Simulation summary

| compound | theory | DLTS peak temp. [K] |
|---|---|---|
| AlN containing phosphorus as an impurity | HSE06 level and multiphonon plus radiative capture, with detailed balance | 489 |